Q: What does MACE-MPA-0+D3(BJ) (machine-learned potential) give for SnGeSSe3 [#11] ((100) biaxial strain, ε = +1.5%)?
A: The V/N is 23.4 Å³ per atom.

Q: What does r2SCAN give for SnCdCu2SeTe3 [#8] (-1% [100] uniaxial strain)?
A: The V/N is 28.7 Å³ per atom.